DFT results

crystal; symmetry; case; method; remark; highest zone-center phonon frequency [cm⁻¹]
orthorhombic BaSr3SiGe3; Pmm2; -; PET-MAD-S 1.6 (machine-learned potential); without LO-TO splitting; 265
Cd3GeI8; R-3m; +1% biaxial strain in the (0001) plane; vdW-DF-cx; without LO-TO splitting; 157
orthorhombic strontium gallium germanide Sr2Ga3Ge; Pmm2; -; DFT (PBEsol); without LO-TO splitting; 262
trigonal intermetallic V2Fe; P-3m1; pressure: 5 GPa; r2SCAN meta-GGA; without LO-TO splitting; 329